Task: estimate the HSE06 (partly with r2SCAN force constants) + T-matrix and Boltzmann transport result for lanthanum replacing zinc (LaZn) in IGZO (R3m) (ordered model, q = +1, n_def = 1×10²⁰ cm⁻³, without phonon-carrier scattering) (remark: the same calculation in r2SCAN missed its lab check on dopants that give free carriers; the defect's scattering is probably a little low; the real, disordered material conducts heat much less well).
Answer: mean phonon scattering rate at 0.5 THz due solely to defect-induced IFC changes 0.17 ns⁻¹, mean phonon scattering rate at 1 THz due solely to defect-induced IFC changes 2.8 ns⁻¹, mean phonon scattering rate at 1.5 THz due solely to defect-induced IFC changes 29 ns⁻¹, mean phonon scattering rate at 2 THz due solely to defect-induced IFC changes 110 ns⁻¹, mean phonon scattering rate at 3 THz due solely to defect-induced IFC changes 74 ns⁻¹ and mean phonon scattering rate at 4 THz due solely to defect-induced IFC changes 43 ns⁻¹

Task: estimate the HSE06 (partly with r2SCAN force constants) + T-matrix and Boltzmann transport result for phosphorus replacing gallium (PGa) in α-gallium sesquioxide (charge state 0, 1×10²⁰ defects per cm³) (remark: the same calculation in r2SCAN missed its lab check).
Answer: mean phonon scattering rate at 1.5 THz due solely to defect-induced IFC changes 1.8 ns⁻¹, mean phonon scattering rate at 2 THz due solely to defect-induced IFC changes 6.7 ns⁻¹, mean phonon scattering rate at 3 THz due solely to defect-induced IFC changes 78 ns⁻¹, mean phonon scattering rate at 4 THz due solely to defect-induced IFC changes 110 ns⁻¹, mean phonon scattering rate at 6 THz due solely to defect-induced IFC changes 110 ns⁻¹ and mean phonon scattering rate at 8 THz due solely to defect-induced IFC changes 130 ns⁻¹

Q: What does HSE06 (partly with r2SCAN force constants) + T-matrix and Boltzmann transport give for hydrogen replacing arsenic (HAs) in cubic boron monoarsenide (F-43m) (neutral charge state, relaxed off-site H, defect density 1e20 cm^-3) (remark: the same calculation in r2SCAN missed its lab check; from a small supercell, whose images affect the defect strongly)?
A: The mean phonon scattering rate at 1.5 THz due solely to defect-induced IFC changes is 1.6 ns⁻¹, the mean phonon scattering rate at 2 THz due solely to defect-induced IFC changes is 29 ns⁻¹, the mean phonon scattering rate at 3 THz due solely to defect-induced IFC changes is 39 ns⁻¹, the mean phonon scattering rate at 4 THz due solely to defect-induced IFC changes is 120 ns⁻¹, the mean phonon scattering rate at 6 THz due solely to defect-induced IFC changes is 84 ns⁻¹ and the mean phonon scattering rate at 8 THz due solely to defect-induced IFC changes is 83 ns⁻¹.

Task: estimate the HSE06 (partly with r2SCAN force constants) + T-matrix and Boltzmann transport result for iron replacing silicon (FeSi) in 3C-carborundum (F-43m) (q = +1, S = 1/2, n_def = 1 × 10²⁰ cm⁻³, no scattering by free electrons or holes) (remark: the same calculation in r2SCAN missed its lab check on dopants that give free carriers; the defect's scattering is probably a little low; leaves out scattering by the defect's spin or reorientation; from a small supercell, whose images affect the defect strongly).
Answer: mean phonon scattering rate at 2 THz due solely to defect-induced IFC changes 0.090 ns⁻¹, mean phonon scattering rate at 3 THz due solely to defect-induced IFC changes 0.48 ns⁻¹, mean phonon scattering rate at 4 THz due solely to defect-induced IFC changes 1.6 ns⁻¹, mean phonon scattering rate at 6 THz due solely to defect-induced IFC changes 8.7 ns⁻¹, mean phonon scattering rate at 8 THz due solely to defect-induced IFC changes 70 ns⁻¹ and mean phonon scattering rate at 12 THz due solely to defect-induced IFC changes 57 ns⁻¹